First-principles data

Zr4NiSn in I422, tetragonal, on the lattice of Zr4NiGe by HSEsol -> electronic density of states near the Fermi level (within about 0.2 eV) 0.837 states/eV per atom
Sc6Sn2C in Fm-3m, cubic by HSE06 (remark: doubtful: it includes the strain energy of another functional's geometry) -> formation energy per atom -0.69 eV atom⁻¹
ScRh2Ag in P4/mmm, tetragonal by PET-OMat-S (machine-learned potential) -> formation energy per atom -0.43 eV atom⁻¹
Si2SSe3 in C2 by LDA -> average volume per atom 23.5 Å³ per atom
Ge3O4 in P21/c, monoclinic, +0.75% uniaxial strain along [001] by rVV10 (remark: without LO-TO splitting) -> highest phonon wavenumber at q = 0 (without LO–TO splitting) 711 cm-1
InZrF5 in Imm2 by LDA (remark: doubtful: it includes the strain energy of another functional's geometry) -> formation energy per atom -3.26 eV atom⁻¹
Ca2HgZnS4 in R3m, rhombohedral by vdW-DF2 -> theoretical energy gap 1.01 eV
Sr2MnO3 in C2/m, monoclinic by HSE06 -> electronic density of states near the Fermi level (within about 0.4 eV) 0.088 states/eV per atom, spin polarization ratio near the Fermi energy 6.22 %, largest atomic spin magnetic moment 3.307 μ_B
Nb4MoWC2N4 in Cm, monoclinic by r²SCAN -> ρ 9.395 g/cm³, ⟨d_NN⟩ 2.200 Å, length of lattice vector a 5.913 Å, b 5.720 Å, c lattice constant 7.787 Å, β (conventional cell) 100.9 deg
Nb6MoW5 in Imm2 by HSE06 -> average volume per atom 16.6 Å³ per atom
Ra3Sr3Se2O4 in P-1, triclinic, on the lattice of Ra3Sr3S2O4 by r²SCAN (remark: without LO-TO splitting) -> highest phonon wavenumber at q = 0 (without LO–TO splitting) 391 cm-1
Cu3Au3As2 in Fmmm, orthorhombic by PBEsol -> formation energy per atom 0.55 eV atom⁻¹
Sr2CuZn in Amm2, orthorhombic, on the lattice of Sr2IrZn by SCAN -> electronic density of states near the Fermi level (within about 0.2 eV) 0.622 states/eV per atom, ⟨v_F⟩ 4.475 10⁵ m/s
Hf2V3Pt in R-3m, +1.5% uniaxial strain along [0001] by HSE06 -> average volume per atom 16.3 Å³ per atom
rock-salt PbSe in Fm-3m, -3.6% uniaxial strain along [111] by r²SCAN -> theoretical minimum direct energy gap 0.603 eV [measured: unstrained PbSe (rocksalt, Fm-3m): smallest direct gap = 0.29 eV (300 K, direct)]
BaPd2Ge in R-3m by PBEsol -> average volume per atom 22.7 Å³ per atom